Within LDA, the CdCoMnSi(110) surface [P4mm, no. 99] (d_slab = 5.8 Å) is found to have a density of electronic states g(E) within roughly 0.2 eV on either side of the Fermi level of 0.898 states/eV per atom, a spin polarization near the Fermi level of -23.92 % and a largest local magnetic moment (spin contribution) of 2.976 μ_B.
Fe3MoSi2 [P4/mmm, no. 123] was studied in r2SCAN, where its density of electronic states g(E) within roughly 0.4 eV on either side of the Fermi level equals 0.521 states/eV per atom.
Within vdW-DF2, a neutral O interstitial in HfFe2B2 [I4/mmm] (40-atom cell, from the pure elements) (remark: doubtful: it includes the strain energy of another functional's geometry) is found to have a defect formation enthalpy ΔH_f of 1.36 eV.
Within HSE06@PBE, ZnMg2O3 [P-3m1, no. 164] is found to have a computed largest gap near E_F of 5.024 eV and a computed E_LUMO − E_HOMO of 5.024 eV.
Within PBEsol, BiCuSe2 [Pnma, no. 62] is found to have a G_Hill of 19.50 GPa, a Hill-averaged Young's modulus of 52.07 GPa and a Poisson's ratio (Voigt–Reuss–Hill average) of 0.335.
Within BEEF-vdW, the scheelite VGdO4(001) surface (d_slab = 5.6 Å) is found to have a magnetic moment of 1.17 μ_B/atom.
Within PBEsol, the BiLa3Se2(10-10) surface [P-3m1, no. 164] (d_slab = 11.4 Å) is found to have a γ_surf of 1.07 J/m2.
AlPtRuTi [P4mm, no. 99] was studied in PET-OMat-S (machine-learned potential), where its lowest optical-branch frequency at the BZ center (negative for an imaginary mode) equals 122.0 cm-1.